## COOH(ads) → COH(ads) + O(ads) on the Rh(211) surface
optB88-vdW//rev-vdW-DF2 results
remark: the same calculation in rev-vdW-DF2 missed its lab check
activation energy from the adsorbed reactant: 1.41 eV

## elementary step BBB* + * → B2* + B* on RuAl(100) with Al termination
optB88-vdW//rev-vdW-DF2 results
remark: the same calculation in rev-vdW-DF2 missed its lab check; the saddle has no imaginary mode on a rigid slab
activation energy from the adsorbed reactant: 1.91 eV

## the reaction CH3CCH3* → CH3CCH2* + H* on Si-terminated C49-TiSi2(021) (axes a < c < b)
rev-vdW-DF2 results
remark: this method missed its lab check
activation energy from the adsorbed reactant: 0.49 eV

## reaction Ru(dmbd)(CO)3* → Ru(CO)3* + dmbd* on Ru(0001) precovered with 7.5 NH per nm², 1.59 nm² cell, dmbd: 2,3-dimethylbutadiene
r2SCAN+rVV10//rev-vdW-DF2 results
remark: the same calculation in rev-vdW-DF2 missed its lab check on clean surfaces' barriers; a lower path may have been missed; only an estimate, as no saddle converged
activation energy from the adsorbed reactant: 1.46 eV
transition-state level on the energy profile, with the gas-phase reactant as zero: -2.18 eV

## breakdown of CCN already adsorbed on Si-terminated NiSi2(111) into CN* and adsorbed C
optB88-vdW//rev-vdW-DF2 results
remark: the same calculation in rev-vdW-DF2 missed its lab check
activation energy from the adsorbed reactant: 1.91 eV

## OCHCHCO(ads) → OCCHCO(ads) + H(ads) on the Co(0001) surface
optB88-vdW//rev-vdW-DF2 results
remark: the same calculation in rev-vdW-DF2 missed its lab check
activation energy from the adsorbed reactant: 0.36 eV
transition-state level on the energy profile, with the gas-phase reactant as zero: -1.66 eV

## loss of one Br atom from adsorbed Ti(NH2)Br4 to the N/Ti-terminated TiN(100) surface, leaving Ti(NH2)Br3* and Br*
RPBE//rev-vdW-DF2 results
activation energy from the adsorbed reactant: 0.47 eV

## reaction AlH3(N(CH3)3)* → AlH3* + N(CH3)3* on Al/Ni-terminated NiAl(110) precovered with 3.2 CH2CHCH2 per nm², cell cross-section 0.94 nm^2
optB88-vdW//rev-vdW-DF2 results
remark: the same calculation in rev-vdW-DF2 missed its lab check on clean surfaces' barriers; only an estimate, as no saddle converged
activation energy from the adsorbed reactant: 0.44 eV
transition-state level on the energy profile, with the gas-phase reactant as zero: -1.00 eV

## H loss from cyclo[CCHCHCHCH]* to the surface, giving cyclo[CCCHCHCH]* + H*, on Co/Si-terminated CoSi(100)
rev-vdW-DF2 results
remark: this method missed its lab check
activation energy from the adsorbed reactant: 0.73 eV

## the reaction MoCl5* → MoCl4* + Cl* on Mo(110) precovered with 5.3 Cl per nm², 1.12 nm² cell
optB88-vdW//rev-vdW-DF2 results
remark: the same calculation in rev-vdW-DF2 missed its lab check on clean surfaces' barriers; the layer rearranges into a higher form than its reference, and a lower one may exist; it may split as it lands; the barrier may be too low, as DFT didn't follow the whole path
activation energy from the adsorbed reactant: 0.28 eV
reverse activation energy relative to the separately adsorbed products: 1.40 eV

## Ir(CH2CHCH2)2(CH2CHCH)* dissociation into Ir(CH2CHCH2)2* and CH2CHCH* on Ir(211)
r2SCAN+rVV10//rev-vdW-DF2 results
remark: the same calculation in rev-vdW-DF2 missed its lab check
activation energy from the adsorbed reactant: 0.20 eV

## reaction Ti(CH3CH(CH3)O)2* → Ti(CH3CH(CH3)O)* + CH3CH(CH3)O* on Al-terminated Al3Ti(110)
rev-vdW-DF2 results
remark: this method missed its lab check; the program warned about an electronic state
activation energy from the adsorbed reactant: 1.13 eV

## Ta(NH3)Cl_ads → Ta(HCl)(NH2)_ads on TaN(10-11) (ε phase, N surface termination)
rev-vdW-DF2 results
remark: this method missed its lab check; only an estimate, as no saddle converged
activation energy from the adsorbed reactant: 1.59 eV

## elementary step SiH3Cl* + * → SiH3* + Cl* on Mo3Si(110) with Si termination
RPBE//rev-vdW-DF2 results
activation energy from the adsorbed reactant: 0.29 eV
transition-state level on the energy profile, with the gas-phase reactant as zero: -0.61 eV

## the reaction HCO* → CO* + H* on Ru/Si-terminated CsCl-type RuSi(110)
rev-vdW-DF2 results
remark: this method missed its lab check; the saddle is mainly another motion than the bond's breaking
activation energy from the adsorbed reactant: 0.40 eV

## the reaction SiClI* → SiI* + Cl* on Si-terminated MnP-type RhSi(011) (axes b < a < c)
optB88-vdW//rev-vdW-DF2 results
remark: the same calculation in rev-vdW-DF2 missed its lab check
activation energy from the adsorbed reactant: 0.35 eV

## the reaction MoNCl2* → MoNCl* + Cl* on Mo/N-terminated β-Mo2N(001)
RPBE//rev-vdW-DF2 results
activation energy from the adsorbed reactant: 0.46 eV

## loss of one H atom from adsorbed Hf(NH2)Cl4 to the Hf/N-terminated HfN(100) surface, leaving Hf(NH)Cl4* and H*
rev-vdW-DF2 results
remark: this method missed its lab check; the program warned about an electronic state
activation energy from the adsorbed reactant: 1.35 eV

## dissociation of SiH3Cl* into SiH3* and Cl* on the Si-terminated (112) surface of tetragonal MoSi2 precovered with 16.9 Si/nm², cell cross-section 1.24 nm^2
optB88-vdW//rev-vdW-DF2 results
remark: the same calculation in rev-vdW-DF2 missed its lab check on clean surfaces' barriers; the surface itself rearranges; the layer rearranges into a lower form than its reference; the layer has a lower arrangement that the search missed; counts from the reactant's rearranged layer
activation energy from the adsorbed reactant: 0.69 eV
reverse activation energy relative to the separately adsorbed products: 2.04 eV

## elementary step SiHCl3* + * → SiCl3* + H* on NbSi2(10-12) with Si termination
RPBE//rev-vdW-DF2 results
remark: the saddle is mainly another motion than the bond's breaking; the reactant is unbound in this method, so this means little
activation energy from the adsorbed reactant: 0.43 eV

## elementary step *SiCl2N(C(CH3)(NCH3))(CH3) → *SiClN(C(CH3)(NCH3))(CH3) + *Cl over IrSi(011) (Si-terminated, cell with b < a < c)
RPBE//rev-vdW-DF2 results
activation energy from the adsorbed reactant: 0.10 eV

## SiCl2I* dissociation to SiClI* + Cl* on Ni-terminated δ-Ni2Si(100) (cell axes ordered b < a < c)
rev-vdW-DF2 results
remark: this method missed its lab check; a bond is so stretched that an adsorbate may be little more than its pieces
activation energy from the adsorbed reactant: 0.32 eV

## the reaction CH3CH2CH2CH* → CH3CH2CH2C* + H* on Si-terminated CoSi2(111)
optB88-vdW//rev-vdW-DF2 results
remark: the same calculation in rev-vdW-DF2 missed its lab check
activation energy from the adsorbed reactant: 1.42 eV

## reaction cod* → cyclo[CH2CH2CHCHCH2CHCHCH]* + H* on Al/Ir-terminated IrAl(110), cod: 1,5-cyclooctadiene
RPBE//rev-vdW-DF2 results
activation energy from the adsorbed reactant: 0.93 eV
transition-state level on the energy profile, with the gas-phase reactant as zero: 0.80 eV